Simulation summary

atomic F on the Ru/Si-terminated CsCl-type RuSi(110) surface (F adlayer at 9.6 at./nm² (7 at./cell), energetically preferred site of the most weakly held atom, rest of the layer still on the surface) was studied in rev-vdW-DF2 (remark: metastable, as a structure with another adatom moved lies lower), where its frozen-host frequency of the lowest-lying of the three vibrational modes of the fluorine atom equals 178 cm^-1, its median of the three fluorine vibration frequencies in the rigid-lattice approximation equals 239 cm^-1 and its F vibrational frequency (highest of three modes, frozen lattice) equals 560 cm^-1.

F* on Cu(100) (F adlayer at 5.1 at./nm² (3 at./cell), energetically preferred site of the most weakly held atom, rest of the layer still on the surface) was studied in rev-vdW-DF2, where its frozen-host frequency of the lowest-lying of the three vibrational modes of the fluorine atom equals 59 cm^-1, its median of the three fluorine vibration frequencies in the rigid-lattice approximation equals 257 cm^-1 and its F vibrational frequency (highest of three modes, frozen lattice) equals 357 cm^-1.

Within r²SCAN, an additional F atom in a-Ta36Si14N50 (in one cell, at the most stable site, with nearby atoms Ta 2.14, Ta 2.21, N 2.57 Å away) (remark: a most stable site has a host atom moved to another place, and a lower one may have been missed; a learned potential made the glass) is found to have a F vib. freq. (lowest of 3, fixed host) of 237 cm^-1, a F local vibrational mode (LVM) frequency (middle of three, fixed host) of 289 cm^-1 and a F vibrational frequency (frozen host, highest of three modes) of 364 cm^-1.

Within rev-vdW-DF2, the transition state for diffusion of F into the N-terminated ε-TaN(10-11) surface (fluorine coverage 1.2 nm⁻², connecting the most favorable sites on the surface and at most 2.15 Å beneath it) (remark: rough, as the saddle is mainly a motion of other atoms; the saddle leads to a state with a displaced host atom) is found to have a lower transverse-mode frequency of fluorine in the rigid-lattice approximation of 482 cm^-1 and a wavenumber ν̃ of the higher of two localised F modes across the path in a static lattice of 510 cm^-1.